First-principles data

RPBE gives the (001) surface of Ti22N29 in C2/m an adsorption energy of Cl by RPBE of 0.03 eV.
RPBE gives the (0001) surface of rhombohedral Mg2MoB4 in R-3m (slab: large) an adsorption energy of Cl by RPBE of -1.54 eV, an adsorption energy of OH by RPBE of -1.55 eV and an adsorption energy of Cl less that of OH by RPBE of 0.01 eV.
RPBE predicts that the (112) surface of TiAl2Ge in I4/mmm (slab: large) (remark: relaxed again to a volume 8% larger than its try's) has an adsorption energy of Cl by RPBE of -1.10 eV, an adsorption energy of OH by RPBE of -0.86 eV and an adsorption energy of Cl less that of OH by RPBE of -0.23 eV.
RPBE predicts that the (001) surface of tetragonal Ti5Ag4 in P4/nmm has an adsorption energy of Cl by RPBE of -0.84 eV.